[HSE06 on r2SCAN geometries] amorphous In-Zn-O with In:Zn = 5:1, In atom (bonded to 4 O at 2.03 to 2.14 Å), undefected host, quenched structure no. 5 (remark: such values missed their lab check, which had only other elements; a learned potential made the glass): ¹¹⁵In NMR quadrupolar coupling parameter C_Q = 301 MHz